Simulation summary

According to r2SCAN+rVV10 with HSE06 band edges, Cu on Ga's site in CuGa2AsTe2 in I-4m2 (remark: further charges may be stable) has a transition level above valence band (0/-1) of 0.07 eV, a transition level below conduction band (0/-1) of 0.87 eV, a transition level above valence band (-1/-2) of 0.34 eV and a transition level below conduction band (-1/-2) of 0.60 eV.